Calculated properties

When the (11-20) surface of RbCrSe2 [R-3m] (7.6 Å film) is calculated with GGA-PBEsol, the net magnetic moment μ is 0.75 μB/atom.
When a thin (10-10)-oriented layer of ScCoGe (about 11 Å thick, orientation given in the ordered crystal's axes, with titanium in place of the outermost scandium) is calculated with LDA, the net magnetic moment μ is 0.02 μB/atom.
We ran r²SCAN on TiMn2Sb(110) [Fm-3m, No. 225] (thickness t = 8.5 Å) (remark: doubtful) and found that its net magnetic moment μ is 1.41 μB/atom.
We ran GGA-PBEsol on a thin (001)-oriented layer of Fe2Pd8Au (about 12 Å thick, orientation given in the ordered crystal's axes, with platinum in place of the outermost palladium) and found that its net magnetic moment μ is 0.81 μB/atom.
When CrMo2Co5 [Cmmm, No. 65] is calculated with SCAN+rVV10 (remark: doubtful), the net magnetic moment μ is 0.26 μB/atom.
When NdSeF [P4/nmm] is calculated with PBEsol+SOC, the net magnetic moment μ is 0.99 μB/atom.
When the (010) surface of La3FeAu [C2/m] (7.7 Å film) is calculated with HSE, the net magnetic moment μ is 0.14 μB/atom.
We ran GGA-PBEsol on the (10-10) surface of Mo2CrRuN4 [P-3m1] (7.3 Å film) (remark: doubtful) and found that its net magnetic moment μ is 0.10 μB/atom.
We ran GGA-PBEsol on Ir2Co5 [R-3m] and found that its net magnetic moment μ is 1.22 μB/atom.
When Cs2KCr3Te6 [C2/m, No. 12] is calculated with rMS-RPBEl, the net magnetic moment μ is 0.75 μB/atom.
When a thin (001)-oriented layer of Nb (roughly 14 Å in thickness, outermost Nb sites occupied by Ti) is calculated with r²SCAN, the net magnetic moment μ is 0.58 μB/atom.
When HoCo2Si2 [I4/mmm, No. 139] is calculated with GGA-PBEsol, the net magnetic moment μ is 0.76 μB/atom.
We ran r²SCAN on NiSbO4 [I41md] and found that its net magnetic moment μ is 0.17 μB/atom.
When CrGaSe3 [Cmc21, No. 36] is calculated with rev-vdW-DF2, the net magnetic moment μ is 0.60 μB/atom.
We ran r²SCAN on MnAu2Ag6 [C2/m] and found that its net magnetic moment μ is 0.49 μB/atom.
We ran HSEsol on a thin (11-20)-oriented layer of Pt7Ni2 (approximately 7 Å thick, {211} in cubic notation, with palladium replacing the outermost platinum) and found that its net magnetic moment μ is 0.59 μB/atom.